Computed values

Formula, Space group, System, Theory, Remark, Result
Nb_Cu in Cu(100) (site depth 5.4 Å), -, -, rev-vdW-DF2, this method missed its lab check on pure metals, "substitution energy (Nb taken from solid Nb, Cu returned to solid Cu) 1.10 eV"
Si(100)-(2×1) surface with all dimers doubly occupied by Cl (one per dimer atom), -, "one impact of a neutral 50 eV Kr atom, normal-incidence trajectory, lateral offset 1.91 Å from Si (1.2 Å below top) and 0.14 Å from Si (2.5 Å below top), T = 0 K, evaluated when the force on the projectile is greatest", RPBE on r²SCAN geometries, "not checked against measurements; one trajectory, not a mean", potential energy (relative to the slab at rest and the projectile far away) 18.58 eV
HCO adsorbed on Ru(0001) precovered with 1.3 dmbd per nm², -, "1.59 nm² cell, dmbd: 2,3-dimethylbutadiene", RPBE//rev-vdW-DF2, the same calculation in rev-vdW-DF2 missed its lab check on clean surfaces; an adsorbed state may be short-lived; the clean surface's cell may differ in width, change in adsorption energy from the clean surface (positive if weaker) 0.05 eV
pristine W(110), -, "band of the antisymmetric W-C stretch of C bonded to O and three W (mixed with the symmetric W-O stretch of O bonded to C and two W; the higher in wavenumber of 2 such; one mode per cell) at the reacting site after the step Mo(CO)6 → Mo(CO)5* + CO*, cell area 1.1 nm²", DFT-PBEsol, such values missed their lab check in r2SCAN+rVV10; the product may have lower forms, harmonic wavenumber 415 cm-1
Ga vacancy near the pseudomorphic Al0.25Ga0.75N/GaN(0001) interface, -, "3.6 Å deep in GaN from interface 1, the Ga-polar (0001) face of GaN in contact with Al0.25Ga0.75N, 4-fold N coordinated", DFT-r2SCAN, one site in one model; the same calculation in HSE06 missed its lab check, transition level above valence band of GaN (0/-1) 0.95 eV; transition level above valence band of GaN (-1/-2) 1.34 eV; transition level above valence band of GaN (-2/-3) 1.74 eV
"bare tetragonal SrTiO3(001), SrO-ended", -, "ordered monolayer of the phosphonic acid C12H27O3P (R-PO(OH)2 → RPO3H* + H*, R = dodecyl, H* on a surface anion)", optB88-vdW on rev-vdW-DF2 geometries, "not checked against measurements; a small difference, which magnifies errors; at one density or more, protons moved, so the layer isn't quite the equation's product; at one density or more, includes a rearrangement of the surface", "reaction energy per added molecule (on going from 2.20 to 3.30 per nm², negative if favourable) -4.5 eV; reaction energy per added molecule (on going from 3.30 to 4.95 per nm², negative if favourable) -3.5 eV"
gas-phase dissociation InH(NMe2)2 → InH(NMe2) + NMe2, -, -, CCSD(T)//ωB97X-D3(BJ), not checked against measurements, bond dissociation energy at 0 K 2.59 eV
"a-HfO2, initially bare, after adding HBr at 7.5 nm⁻²", -, "recoil ejection of Br from the surface, kick along the outward normal to the Br atom, which has no covalent bonds to the surface and lies 2.23 Å below the highest atom, 1.19 nm² cell at 0 K", r²SCAN+rVV10 on r²SCAN geometries, "not checked against measurements; it's an ion on the surface but leaves neutral, so this includes moving an electron; a learned potential made the glass", frozen-atom removal energy (to take neutral Br far away with every atom frozen) 5.19 eV
"thermal ALD of TiN on N/Ti-terminated TiN(100) from Ti(N(CH3)2)2Cl2, then NH3, then H2", -, "doses: 10 Pa for 2 s then 100 Pa for 10 s then 100 Pa for 10 s, with 5 s purges", a mean-field microkinetic model on RPBE//rev-vdW-DF2 (worse than guessing on published processes), "this model missed its lab check; the model lacks some of a nitride's states, so a lack of growth may be false; growth from the precursor alone may be false; the model has no sink for the precursor's carbon, so any that stays limits growth; no growth of TiN; that may be false, as this functional puts deposition too far uphill", net N growth per cycle (100 °C) 0.00 atoms/nm²; net Ti growth per cycle (100 °C) 0.00 atoms/nm²; net N growth per cycle (200 °C) 0.00 atoms/nm²; net Ti growth per cycle (200 °C) 0.00 atoms/nm²; net N growth per cycle (300 °C) 0.00 atoms/nm²; net Ti growth per cycle (300 °C) 0.00 atoms/nm²
an O vacancy near the interface of amorphous Al2O3 on monolayer WSe2, -, "4.3 Å into the amorphous Al2O3 from interface 2, at a site bonded to 3 Al", HSE06+D3(BJ), one site in one model; a metastable level; this method missed its lab check, transition level above valence band of monolayer WSe2 (+1/0) 1.27 eV; transition level below conduction band of monolayer WSe2 (+1/0) 0.48 eV; transition level above valence band of amorphous Al2O3 (+1/0) 3.55 eV; transition level below conduction band of amorphous Al2O3 (+1/0) 1.89 eV
the gas-phase oxidative addition Rh(acac) + GeH4 → RhH(GeH3)(acac), -, acac: acetylacetonate, ωB97X-D3(BJ), a ground state's spin is unsure, Hirshfeld charge on the Rh in the first reactant 0.36 e
In-Zn-O in the amorphous phase (In:Zn at. ratio 2:1), -, "In atom (bonded to 6 O at 2.09 to 2.36 Å), defect-free quenched configuration #5", DFT-r2SCAN, "such values missed their lab check, which had only other elements; a learned potential made the glass", quadrupole coupling C_Q of ¹¹⁵In 201 MHz; field-gradient asymmetry η 0.82
F-covered amorphous Al2O3 (7.2 F atoms/nm²), -, "ligand transfer F* + B(CH3)3 → CH3* + BF(CH3)2, which hands CH3 to a top Al atom (originally bonded to 2 O and 2 F), 1.11 nm² surface cell", RPBE//r²SCAN+rVV10, "r2SCAN+rVV10 missed its lab check on barriers; a more strongly bound state lies off this path; one patch of a glass that a learned potential made; the surface is metastable, as it has a lower form", "overall barrier (largest rise from any state to a later one, desorption included) 0.92 eV"
wurtzite ZnS containing 8.33 at.% calcium relative to total cations, -, "cell relaxed to zero stress, single Zn44Ca4S48 SQS, all units switched together via the layered hexagonal phase", DFT-PBEsol, not checked against measurements, "switching barrier 280.6 meV per formula unit; energy of the reversed state relative to the start, with the dopants left in place -0.2 meV per formula unit; spontaneous polarization (half the charge switched along c) 61.1 μC/cm²"
bilayer of GaSe-type In2SSe (Se-In-In-S from the bottom) on GaSe-type In2SSe (S-In-In-Se from the bottom) in AbbA AccA stacking, -, "stacking sequence read from the bottom up, capital letters denote anions", optB86b-vdW, not checked against measurements; sensitive to the choice of valence shells, energy relative to AbbA BaaB stacking 81.51 meV per unit cell; interlayer spacing between the facing atomic planes 3.742 Å
Si–O bond rupture in Si(OH)3-OH on reaction with HF in aqueous medium, -, "6 additional explicit H₂O, etchant at 1 mol L⁻¹, associative reaction path", ωB97M-V/C-PCM//B3LYP-D4, "this method missed its lab check; in ωB97M-V/SMD it lies below a neighboring minimum, so is no barrier from that side", "Gibbs energy of the second transition state relative to the separated reactants (H transfer, 25 °C) 37.4 kJ/mol"
C, Fd-3m, "substitutional sulfur (S(C)), charge +1, spin 1/2, about C3v symmetry, nucleus: C with 4 C at 1.54 to 1.56 Å, 2.94 Å from the atom with the most spin, mean of 3 alike", r²SCAN on HSE06 geometries, in a test radical the isotropic part was over 25% off the all-electron value, isotropic ¹³C hyperfine coupling a 29.8 MHz; axial ¹³C hyperfine coupling b (A∥ = a + 2b) 0.94 MHz
solid Hf(C9H16NO2)2(NEt2)2 (C9H16NO2 has SMILES COCCCN=C(C)C=C(C)[O-]), -, "molecular crystal, space group C2/c, 2 formula units per primitive cell, hypothetical packing copied from the Zr analogue", rev-vdW-DF2, -, density 1.441 g/cm³; lattice constant along the unique axis 9.682 Å
interstitial carbon close to the interface of SiO2 with the (001) face of silicon (model 2), -, "1.3 Å into Si from interface 1, 3 Si bonds at q = +1, 3 Si bonds at q = -2", DFT-HSE06, one site in one model; one charge is only metastable; includes a wider rearrangement of the stack; the defect moves or rebonds away from this site; this method missed its lab check; includes rebonding, vertical level above valence band of Si (charge +1 to 0) 0.18 eV; relaxation energy after the vertical transition (charge +1 to 0) 0.19 eV; vertical level above valence band of Si (charge 0 to +1) -0.30 eV; relaxation energy after the vertical transition (charge 0 to +1) 0.29 eV; mass-weighted displacement ΔQ between the charge states (+1/0) 13.2 amu^½ Å
amorphous Ga2O3, -, "Ga atom (neighbours O at 1.85, 1.87 and 1.87 Å; nearest metal Ga at 2.66 Å; 1.19 Å from the defect) with the most spin in its sphere at an O vacancy with one H 3.0 Å away (charge 0; as H on metal; the missing O was bonded to 3 Ga; the metals nearest to the vacant site are Ga at 1.2 Å, Ga at 1.8 Å, Ga at 2.5 Å, Ga at 3.1 Å and Ga at 3.2 Å)", LAK on r²SCAN geometries, a learned potential made the glass; this form is never the stable one in HSE06, net s spin on the atom (in its PAW sphere) 0.123 electrons; net p spin on the atom (in its PAW sphere) 0.128 electrons; net d spin on the atom (in its PAW sphere) 0.008 electrons
unpassivated β-Si3N4 (0001) surface, -, "etch step PF3(g) → F (on 1 Si) + PF2 (on 1 N and 1 Si) (PF3 breaking its P-F bond), 1.50 nm² surface cell", HSE06-D3(BJ)//r²SCAN+rVV10, "not checked against measurements; a barrierless path may exist; the path starts from an adduct; the saddle covers only a later part of the step; the surface is metastable, as it has a lower form", activation barrier (from the adsorbed state) 0.08 eV; transition-state energy (relative to the separated reactants) -1.67 eV
alpha-quartz SiO2, P3221, "Zr on Si's site next to interstitial Na, charge 0, spin 1/2, about C1 symmetry, nucleus: O with 2 Si at 1.62 to 1.63 Å, 3.32 Å from the atom with the most spin", DFT-HSE06, this charge is never the stable one, net p spin on the atom (in its PAW sphere) 0.005 electrons
gaseous GeMe(NH2)2, -, name: diamido(methyl)germanium, binary-encounter-Bethe (BEB) theory on Hartree-Fock orbitals with an ωB97M-V threshold, this method missed its lab check, peak total electron-impact ionization cross section 11.6 Å²
4H-SiC, -, "carbon-carbon pair (C(i)–C(i)), total magnetic moment 0 μB for q = +2 and 1 μB for q = +1", DFT-HSE06, such values missed their lab check, emission width at 0 K (electron capture at charge +2) 0.58 eV
bare Mo(110), -, "C atom (bonded to 2 H, O and C; one of 3 alike) of intact adsorbed (3-aminopropyl)triethoxysilane, coverage 0.65 per nm²", PBEsol ΔSCF on r²SCAN+rVV10 geometries, not checked against measurements, "core-level C 1s binding-energy shift (relative to C bonded to 2 H, O and C in gaseous APTES, after adding the adsorbate-free surface's work function) -0.61 eV"
polar orthorhombic (Pca21) HfO2 with Sc on 6.25% of the cation sites and compensating vacancies on 1.56% of the O sites, -, "(001) film under -1% biaxial strain, one quasirandom Hf30Sc2O63 supercell, lowest of the unconstrained polarization-reversal paths found, 32 f.u. reversed", r²SCAN+rVV10, not checked against measurements; the path passes a structure below both polar states, switching barrier 31.8 meV per formula unit
Ga-Zn-O in the amorphous phase (Ga:Zn at. ratio 1:5), -, "O atom (bonded to 1 Ga and 3 Zn; to 1 Ga and 2 Zn without the defect; 2.59 Å from the defect) at an O vacancy holding two H (charge +2; as one H on metal and a hydroxyl; the missing O was bonded to 1 Ga and 3 Zn; nearest metals Ga at 1.7 Å, Zn at 2.1 Å, Zn at 2.1 Å, Zn at 2.3 Å and Zn at 3.4 Å)", DFT-r2SCAN, "not checked against measurements; a learned potential made the glass; without the cell's charged background, about 0.2 eV higher per unit of positive charge; with the core hole its sign may differ", initial-state O 1s binding-energy shift (relative to its element's mean in the defect-free film) 0.11 eV; initial-state O 1s binding-energy shift (relative to the same atom without the defect) 0.33 eV
V_O near the nitrided SiO2/polar-face 4H-SiC interface, -, "0.4 Å into the amorphous SiO2 from interface 1, the Si face, (0001), of 4H-SiC against nitrided SiO2, total charge 0, reaction: Si-Si + NH3 → Si-NH2 + H-Si", HISS + transition-state theory with a kT/h prefactor, "one path at one site in one model; an end point may not be fully relaxed; may include a change elsewhere in the stack; more than one step, with one saddle converged; not checked against measurements", log10 of the zero-point-corrected reverse rate per second (at 125 °C) -6.0; log10 of the zero-point-corrected reverse rate per second (at 400 °C) 2.0
zinc-blende BN, -, "diffusion of interstitial arsenic, path: the lowest for long-range travel, charge -1", DFT-HSE06, a rival form or path lies close; not checked against measurements, migration volume (positive if pressure raises the barrier) 0.2 Å³; slope of the migration barrier with tensile biaxial strain in the (001) plane (minimum over orientations) -234 meV/%; slope of the migration barrier with tensile biaxial strain in the (001) plane (maximum over orientations) 274 meV/%; slope of the migration barrier with tensile strain under uniaxial stress along [110] (minimum over orientations) -169 meV/%; slope of the migration barrier with tensile strain under uniaxial stress along [110] (maximum over orientations) 172 meV/%
reaction Al(N(CH3)2)2* → Al(N(CH3)2)* + N(CH3)2* on Al-terminated θ-CuAl2(001) precovered with 13.7 O per nm², -, surface cell area 1.46 nm², RPBE//rev-vdW-DF2, the surface itself rearranges; the layer rearranges into a lower form than its reference; the layer has a lower arrangement that the search missed; the saddle has no imaginary mode on a rigid slab; counts from the reactant's rearranged layer; may include a further rebuilding of the surface, activation barrier from the adsorbed reactant 0.12 eV
amorphous 3:1:1 indium-gallium-zinc oxide, -, "O atom (bonded to 3 In and 1 Zn; 3.78 Å from the defect) at interstitial H (charge +1; as a hydroxyl; nearest metals In at 2.6 Å, Ga at 2.7 Å, In at 2.7 Å, In at 2.9 Å and In at 3.0 Å)", LAK on r²SCAN geometries, such values missed their lab check; a learned potential made the glass, quadrupole coupling C_Q of ¹⁷O 2.25 MHz
O vacancy near the interfaces of ZrO2 over SiO2 on Si(001), -, "0.1 Å into amorphous ZrO2 from interface 3 (the second SiO2/ZrO2 interface), site bonded to 1 Si + 2 Zr", DFT-r2SCAN, one site in one model; one charge is only metastable; a lower structure may be missing; the same calculation in HSE06 missed its lab check, transition level above valence band of Si (+2/0) -0.10 eV